Simulation summary

With PBEsol, we obtain for Ni at an interstitial site (Niᵢ) in cubic AlAs (charge-neutral) a d_Ni–As (3 nearest As) of 2.39 angstrom, a d_Ni–Al (3 nearest Al) of 2.48 angstrom and a d(Ni–As) for the 4th nearest As atom of 3.19 angstrom.